Crystal	Case	Functional	Remark	Result
amorphous In2O3	In atom (bonded to 6 O at 2.13 to 2.45 Å), defect-free, quenched sample 7	HSE06 on r2SCAN geometries	such values missed their lab check, which had only other elements; a learned potential made the glass	quadrupole coupling C_Q of ¹¹⁵In -176 MHz
amorphous indium gallium zinc oxide with an atomic ratio of In:Ga:Zn = 3:1:1	In atom (bonded to 5 O; 3.33 Å from the defect) at an O vacancy holding two H (charge 0; as two H on metals; the missing O was bonded to 2 In and 1 Ga; nearest metals In at 1.8 Å, Ga at 2.0 Å, In at 2.9 Å, Zn at 3.1 Å and In at 3.3 Å)	HSE06 on r2SCAN geometries	such values missed their lab check, which had only other elements; a learned potential made the glass; includes a lasting rearrangement of the glass	quadrupole coupling C_Q of ¹¹⁵In -130 MHz
amorphous indium gallium zinc oxide with an atomic ratio of In:Ga:Zn = 4:1:1	In atom (bonded to 5 O; 3.08 Å from the defect) at an O vacancy holding one H (charge -1; as H on metal; the missing O was bonded to 3 In; nearest metals In at 2.0 Å, In at 2.1 Å, In at 2.3 Å, In at 3.1 Å and In at 3.3 Å)	HSE06 on r2SCAN geometries	such values missed their lab check, which had only other elements; a learned potential made the glass; metals trap two of the electrons, and in HSE06 such forms are almost never as stable as charge +1; includes a lasting rearrangement of the glass	quadrupole coupling C_Q of ¹¹⁵In 234 MHz
non-crystalline In-Zn oxide of metal composition In:Zn = 5:1	In atom (bonded to 6 O; 2.73 Å from the defect) at interstitial H (charge -1; as a hydroxyl; nearest metals In at 2.6 Å, In at 2.7 Å, In at 2.7 Å, In at 3.0 Å and In at 3.1 Å)	HSE06 on r2SCAN geometries	such values missed their lab check, which had only other elements; a learned potential made the glass; it may ionize in a larger cell; metals trap two of the electrons, and in HSE06 such forms are almost never as stable as charge +1; includes a lasting rearrangement of the glass	quadrupole coupling C_Q of ¹¹⁵In -161 MHz
amorphous indium gallium zinc oxide with an atomic ratio of In:Ga:Zn = 10:1:1	In atom (bonded to 6 O at 2.06 to 2.49 Å), defect-free, quenched sample 7	HSE06 on r2SCAN geometries	such values missed their lab check, which had only other elements; a learned potential made the glass	quadrupole coupling C_Q of ¹¹⁵In -176 MHz
amorphous In-Zn oxide (In:Zn = 2:1)	In atom (with a share of the trapped electrons; neighbours O at 2.11, 2.17, 2.20, 2.27 and 2.34 Å; nearest metal In at 2.87 Å; 2.09 Å from the defect) at an O vacancy (charge 0; the missing O was bonded to 3 In; nearest metals In at 1.7 Å, In at 2.1 Å, In at 3.4 Å, In at 3.6 Å and In at 3.8 Å)	HSE06 on r2SCAN geometries	such values missed their lab check, which had only other elements; a learned potential made the glass; it may ionize in a larger cell	quadrupole coupling C_Q of ¹¹⁵In 160 MHz; field-gradient asymmetry η 0.24
amorphous In-Ga oxide (In:Ga = 2:1)	In atom (bonded to 4 O; to 6 O without the defect; 2.73 Å from the defect) at an O vacancy (charge +2; the missing O was bonded to 4 In; nearest metals In at 2.2 Å, In at 2.4 Å, In at 2.6 Å, In at 2.7 Å and In at 3.5 Å)	DFT-r2SCAN	such values missed their lab check, which had only other elements; a learned potential made the glass; the sign means little, as η is near 1	quadrupole coupling C_Q of ¹¹⁵In 413 MHz; field-gradient asymmetry η 0.93
amorphous indium gallium zinc oxide with an atomic ratio of In:Ga:Zn = 2:1:1	In atom (bonded to 6 O at 2.08 to 2.58 Å), defect-free, quenched sample 8	HSE06 on r2SCAN geometries	such values missed their lab check, which had only other elements; a learned potential made the glass	quadrupole coupling C_Q of ¹¹⁵In 242 MHz
non-crystalline In-Ga oxide of metal composition In:Ga = 3:1	In atom (bonded to 6 O; to 5 O without the defect; 3.62 Å from the defect) at an O vacancy with one H 3.2 Å away (charge -1; as H on metal; the missing O was bonded to 4 In; the metals nearest to the vacant site are In at 1.8 Å, In at 1.8 Å, In at 2.4 Å, In at 3.8 Å and In at 3.8 Å)	LAK on r2SCAN geometries	such values missed their lab check, which had only other elements; a learned potential made the glass; metals trap two of the electrons, and in HSE06 such forms are almost never as stable as charge +1	quadrupole coupling C_Q of ¹¹⁵In 118 MHz
amorphous In-Ga-Zn oxide (In:Ga:Zn = 2:3:1)	In atom (bonded to 5 O; 2.84 Å from the defect) at an O vacancy (charge 0; the missing O was bonded to 2 In, 1 Ga and 1 Zn; nearest metals In at 1.9 Å, Ga at 2.2 Å, Zn at 2.4 Å, In at 2.8 Å and Ga at 3.5 Å)	DFT-r2SCAN	such values missed their lab check, which had only other elements; a learned potential made the glass	quadrupole coupling C_Q of ¹¹⁵In 187 MHz; field-gradient asymmetry η 0.34
amorphous In-Ga-Zn oxide (In:Ga:Zn = 2:1:2)	In atom (bonded to 6 O; 4.00 Å from the defect) at an O vacancy holding one H (charge +1; as H on metal; the missing O was bonded to 3 In and 1 Zn; nearest metals In at 1.8 Å, Zn at 2.0 Å, In at 2.2 Å, Ga at 3.5 Å and Zn at 3.7 Å)	HSE06 on r2SCAN geometries	such values missed their lab check, which had only other elements; a learned potential made the glass; includes a lasting rearrangement of the glass	quadrupole coupling C_Q of ¹¹⁵In -231 MHz
amorphous indium gallium zinc oxide with an atomic ratio of In:Ga:Zn = 1:2:1	In atom (bonded to 5 O; to 6 O without the defect; 2.31 Å from the defect) at an O vacancy holding one H (charge -1; as H on metal; the missing O was bonded to 2 In and 1 Ga; nearest metals Zn at 1.6 Å, Ga at 1.7 Å, In at 2.3 Å, In at 2.5 Å and In at 3.7 Å)	HSE06 on r2SCAN geometries	such values missed their lab check, which had only other elements; a learned potential made the glass; metals trap two of the electrons, and in HSE06 such forms are almost never as stable as charge +1; the sign means little, as η is near 1	quadrupole coupling C_Q of ¹¹⁵In 62 MHz
amorphous indium gallium zinc oxide with an atomic ratio of In:Ga:Zn = 3:2:1	In atom (bonded to 6 O; 2.77 Å from the defect) at interstitial H (charge +1; as a hydroxyl; nearest metals Ga at 2.5 Å, In at 2.6 Å, In at 2.7 Å, In at 2.8 Å and In at 2.8 Å)	HSE06 on r2SCAN geometries	such values missed their lab check, which had only other elements; a learned potential made the glass	quadrupole coupling C_Q of ¹¹⁵In -194 MHz
non-crystalline In-Zn oxide of metal composition In:Zn = 1:2	In atom (bonded to 4 O and 2 H; to 4 O without the defect; 1.82 Å from the defect) at an O vacancy holding two H (charge 0; as two H on metals; the missing O was bonded to 1 In and 3 Zn; nearest metals Zn at 1.8 Å, In at 1.8 Å, Zn at 2.2 Å, Zn at 2.7 Å and In at 3.2 Å)	LAK on r2SCAN geometries	such values missed their lab check, which had only other elements; a learned potential made the glass; the sign means little, as η is near 1	quadrupole coupling C_Q of ¹¹⁵In -194 MHz
amorphous indium gallium zinc oxide with an atomic ratio of In:Ga:Zn = 1:1:4	In atom (bonded to 5 O; 3.78 Å from the defect) at an O vacancy holding one H (charge -1; as H on metal; the missing O was bonded to 1 In and 3 Zn; nearest metals Zn at 1.7 Å, Zn at 1.9 Å, Zn at 2.0 Å, In at 2.4 Å and Zn at 3.6 Å)	LAK on r2SCAN geometries	such values missed their lab check, which had only other elements; a learned potential made the glass; it may ionize in a larger cell; metals trap two of the electrons, and in HSE06 such forms are almost never as stable as charge +1; includes a lasting rearrangement of the glass	quadrupole coupling C_Q of ¹¹⁵In -150 MHz
amorphous In-Ga oxide (In:Ga = 1:2)	In atom (bonded to 6 O at 2.07 to 2.53 Å), defect-free, quenched sample 8	HSE06 on r2SCAN geometries	such values missed their lab check, which had only other elements; a learned potential made the glass; the sign means little, as η is near 1	quadrupole coupling C_Q of ¹¹⁵In 325 MHz